First-principles data

Within r2SCAN meta-GGA, ScCoSn (#62) is found to have a K0 of 88 GPa.